[DFT (r2SCAN)] γ-tellurium(IV) oxide (0 0 1), outermost layer O, subsurface Te, from the bulk band edges: E_vac − E_CBM = 2.2 eV
[hybrid DFT (HSE06)] La3InO6 (1 1 0) (Cmc21, #36), outermost layer O, subsurface La, from the bulk band edges: E_vac − E_CBM = 1.5 eV
[DFT (r2SCAN)] Mg(NO3)2 (magnesium dinitrate) (Pa-3, #205), (1 1 0)-oriented surface, outermost layer half a plane of O, subsurface half a plane of O and NO, from the bulk band edges: E_vac − E_CBM = 4.1 eV
[hybrid DFT (HSE06)] GdYO3 (0 1 2) (Pnma, #62), outermost layer YO, subsurface O, from the bulk band edges: E_vac − E_CBM = 0.0 eV
[r2SCAN+rVV10] Ba2FeSbS5 (1 0 0) (Pnma, #62), outermost layer S, subsurface Sb, from the bulk band edges: E_vac − E_CBM = 4.5 eV
[DFT (r2SCAN)] Hf(SeO3)2 (hafnium(IV) selenite) (P21/c, #14), (1 0 -2)-oriented surface, outermost layer O, subsurface O and O, from the bulk band edges: E_vac − E_CBM = 3.6 eV
[hybrid DFT (HSE06)] Co2(TeO3)F2 (0 1 0) (Pnma, #62), outermost layer F, subsurface Co, from the bulk band edges: E_vac − E_CBM = 2.8 eV
[hybrid DFT (HSE06)] BaSi2O5 (barium disilicate) (C2/c, #15), (1 0 -1)-oriented surface, outermost layer O (out of SiO), subsurface Ba, half a plane of O, Si (out of SiO) and O, from the bulk band edges: E_vac − E_CBM = 0.0 eV
[hybrid DFT (HSE06)] K2MnF6 (dipotassium hexafluoromanganate) (Fm-3m, #225), (3 3 1)-oriented surface, outermost layer half a plane of F, subsurface half a plane of KF, half a plane of Mn, half a plane of KF, 2 F, half a plane of F and KF, from the bulk band edges: E_vac − E_CBM = 4.4 eV
[DFT (r2SCAN)] 9R-barium ruthenium trioxide (10-14), outermost layer 2 O, subsurface Ba, from the bulk band edges: E_vac − E_CBM = 3.8 eV
[hybrid DFT (HSE06)] BaGa2Sb2 (1 0 0) (Pnma, #62), outermost layer Sb, subsurface Ga, from the bulk band edges: E_vac − E_CBM = 4.2 eV
[hybrid DFT (HSE06)] SrCaF4 (R-3m), (01-15) surface, ending in F over Ca, from the bulk band edges: E_vac − E_CBM = -0.3 eV
[DFT (r2SCAN)] Sr2Sb2O2S3 (2 0 -1) (C2/m, #12), outermost layer S, subsurface Sb, from the bulk band edges: E_vac − E_CBM = 3.2 eV
[hybrid DFT (HSE06)] BaBi2F8 (C2/m), (001) surface, ending in half a plane of BaF2 over F, from the bulk band edges: E_vac − E_CBM = 1.6 eV
[hybrid DFT (HSE06)] Rb2NaMoF6 (Fm-3m), (111) surface, ending in half a plane of Na over RbF3, from the bulk band edges: E_vac − E_CBM = -0.9 eV
[DFT (r2SCAN)] ZnAl2S4 (I-4), (110) surface, ending in half a plane of AlS2 over ZnAlS2, from the bulk band edges: E_vac − E_CBM = 3.9 eV
[DFT (r2SCAN)] AuInCr4S8 (1 0 0) (F-43m, #216), outermost layer half a plane of Au, subsurface 2 S, from the bulk band edges: E_vac − E_CBM = 5.4 eV
[hybrid DFT (HSE06)] jimboite (manganese orthoborate), (0 1 1)-oriented surface, outermost layer O, subsurface MnO, from the bulk band edges: E_vac − E_CBM = 1.6 eV
[hybrid DFT (HSE06)] huntite-type holmium aluminium borate (11-23), outermost layer O (out of Al2BO), subsurface half a plane of B, Ho, half a plane of O, O, O (out of 3 O), AlBO (out of Al2BO), 2 O, half a plane of O and Al, from the bulk band edges (remark: 4f levels left out): E_vac − E_CBM = 0.9 eV
[hybrid DFT (HSE06)] SrMg2N2 (0001) (P-3m1, #164), outermost layer Mg, subsurface N, from the bulk band edges: E_vac − E_CBM = 0.7 eV
[hybrid DFT (HSE06)] LuCuS2 (10-12) (P3m1, #156), outermost layer S, subsurface Lu, from the bulk band edges: E_vac − E_CBM = 3.0 eV
[DFT (r2SCAN)] Ca2TeO5 (1 0 0) (C2/c, #15), outermost layer Ca, subsurface 2 O, from the bulk band edges: E_vac − E_CBM = 1.3 eV
[hybrid DFT (HSE06)] Na4OI2 (0 0 1) (I4/mmm, #139), outermost layer I, subsurface Na, from the bulk band edges: E_vac − E_CBM = 1.8 eV
[hybrid DFT (HSE06)] Ni2GeO4 (nickel orthogermanate) (Fd-3m, #227), (3 1 1)-oriented surface, outermost layer half a plane of Ni, subsurface 4 O, from the bulk band edges: E_vac − E_CBM = 3.4 eV